DFT results

| Compound | Symmetry | Method | Calculated band gap [eV] | experiment |
|---|---|---|---|---|
| Ta<sub>2</sub>VB<sub>4</sub>C | R-3m | r2SCAN meta-GGA | 0.00 | - |
| orthorhombic perovskite CuSeO<sub>3</sub> | - | r2SCAN+rVV10 | 1.12 | CuSeO3 (phase not stated): band gap 3.9 eV |
| Ca<sub>2</sub>HfSnO<sub>6</sub> | P2<sub>1</sub>/m | DFT (PBE) | 3.51 | - |
| UGaAl | P6/mmm | r2SCAN meta-GGA | 0.00 | - |
| SrPdCl4 | I4/mcm | HSE06 hybrid DFT | 2.50 | - |
| Ca<sub>5</sub>Y<sub>4</sub>Te<sub>11</sub> | R-3m | HSE06 hybrid DFT | 1.77 | - |
| UCoNi | Cmcm | r2SCAN meta-GGA | 0.00 | - |
| KRh<sub>2</sub>PS | Pnma | r2SCAN+rVV10 | 0.00 | - |